Calculated properties

crystal	symmetry	functional	result
rhombohedral Ce2Rh	R-3m	PBEsol	elastic tensor component C44 18.10 GPa
Sr3YAl8	P3m1	PET-OMat-S (machine-learned potential)	elastic tensor component C44 39.32 GPa; Poisson's ratio (Voigt–Reuss–Hill average) 0.192; longitudinal wave velocity of the polycrystalline aggregate 5.676 km s⁻¹; shear sound speed (polycrystalline) 3.505 km s⁻¹; ΘD (elastic) 405.6 K
KPtO6I	P312	MACE-MPA-0+D3(BJ) (machine-learned potential)	elastic tensor component C44 18.37 GPa; Poisson's ratio (Voigt–Reuss–Hill average) 0.278; longitudinal wave velocity of the polycrystalline aggregate 4.065 km s⁻¹; shear sound speed (polycrystalline) 2.255 km s⁻¹; ΘD (elastic) 299.2 K
Ag2ZnGeS4	I-42m	MACE-MPA-0 (machine-learned potential)	elastic tensor component C44 24.50 GPa; Poisson's ratio (Voigt–Reuss–Hill average) 0.354; longitudinal wave velocity of the polycrystalline aggregate 4.242 km s⁻¹; shear sound speed (polycrystalline) 2.019 km s⁻¹; ΘD (elastic) 240.6 K
rhombohedral KLaTe2	R-3m	PBEsol	elastic tensor component C44 17.38 GPa; Poisson's ratio (Voigt–Reuss–Hill average) 0.259; longitudinal wave velocity of the polycrystalline aggregate 3.149 km s⁻¹; shear sound speed (polycrystalline) 1.796 km s⁻¹; ΘD (elastic) 177.3 K
cubic ScAuIn	F-43m	PBEsol	elastic tensor component C44 21.18 GPa; Poisson's ratio (Voigt–Reuss–Hill average) 0.388; longitudinal wave velocity of the polycrystalline aggregate 3.734 km s⁻¹; shear sound speed (polycrystalline) 1.596 km s⁻¹; ΘD (elastic) 190.6 K
Ge3Si2C	P3m1	PET-OMat-S (machine-learned potential)	elastic tensor component C44 49.56 GPa; Poisson's ratio (Voigt–Reuss–Hill average) 0.237; Vickers hardness (empirical model) 7.884 GPa; longitudinal wave velocity of the polycrystalline aggregate 5.964 km s⁻¹; shear sound speed (polycrystalline) 3.502 km s⁻¹; ΘD (elastic) 436.2 K
tetragonal TiCu3	P4/mmm	PET-OMAD-S (machine-learned potential)	elastic tensor component C44 93.65 GPa; Poisson's ratio (Voigt–Reuss–Hill average) 0.347; longitudinal wave velocity of the polycrystalline aggregate 5.031 km s⁻¹; shear sound speed (polycrystalline) 2.437 km s⁻¹; ΘD (elastic) 351.8 K
rhombohedral LuTlSe2	R-3m	PET-OMAD-S (machine-learned potential)	elastic tensor component C44 26.07 GPa; Poisson's ratio (Voigt–Reuss–Hill average) 0.296; longitudinal wave velocity of the polycrystalline aggregate 2.817 km s⁻¹; shear sound speed (polycrystalline) 1.516 km s⁻¹; ΘD (elastic) 168.4 K
trigonal ZrMo3CN3	P3m1	SevenNet-l3i5 (machine-learned potential)	elastic tensor component C44 94.55 GPa; Poisson's ratio (Voigt–Reuss–Hill average) 0.365; longitudinal wave velocity of the polycrystalline aggregate 7.723 km s⁻¹; shear sound speed (polycrystalline) 3.564 km s⁻¹; ΘD (elastic) 540.9 K
hexagonal Zr3CoPtNiAl3	P-6	MACE-MPA-0 (machine-learned potential)	elastic tensor component C44 82.20 GPa; Poisson's ratio (Voigt–Reuss–Hill average) 0.338; longitudinal wave velocity of the polycrystalline aggregate 5.249 km s⁻¹; shear sound speed (polycrystalline) 2.599 km s⁻¹; ΘD (elastic) 340.6 K
trigonal Al2B2P3As	P3m1	PET-OMat-S (machine-learned potential)	elastic tensor component C44 49.24 GPa; Poisson's ratio (Voigt–Reuss–Hill average) 0.259; Vickers hardness (empirical model) 8.360 GPa; longitudinal wave velocity of the polycrystalline aggregate 7.465 km s⁻¹; shear sound speed (polycrystalline) 4.259 km s⁻¹; ΘD (elastic) 552.9 K